We ran DFT-PBE on a nitrogen dopant on an oxygen site (site 1 of 6) in Pb3ZrTi2O9 in Pmm2 (with 5.56% nitrogen) and found that its unit-cell parameter a is 3.938 Å, its unit cell dimension b is 11.62 Å, its cell length c is 4.821 Å, its avg. dopant–NN distance (2 neighbors) is 2.083 Å and its relative change in mean atomic volume is 2.442 %.